Simulation summary

formula & case & functional & remark & E_B(Ti 2p3/2) (adsorbate-free surface E_vac = 0, calibrated to one experimental line) [eV] \\
\hline
hydroxylated β-Ga2O3(010), with 5.8 terminal OH and 5.8 bridging OH per nm² & Ti atom (in C6H18N3Ti; bonded to 3 N, and to 3 O of the surface) of the adsorbed product of the step O-H* + Ti(NMe2)4 → O-Ti(NMe2)3* + HNMe2, coverage 0.73 per nm² & PBEsol ΔSCF on r²SCAN+rVV10 geometries & its lab check passed, but had no case like this; its calibration, in a metal, may not carry over; the product may have lower forms; less sure for a transition metal in a compound & 461.25 \\
hydroxylated anatase TiO2(001) surface (4.7 terminal OH/nm²) & surface Ti atom (bonded to 5 O, and to N of the adsorbate; 1.6 Å below the adsorbate-free surface's top heavy atom) beside intact adsorbed aniline, θ = 0.78 nm⁻² & HSE06 ΔSCF on r²SCAN+rVV10 geometries & the real surface's full reconstruction is left out; its calibration, in a metal, may not carry over; less sure, as electrons probably drifted into a level that the hole pulls down; less sure for a transition metal in a compound & 463.53 \\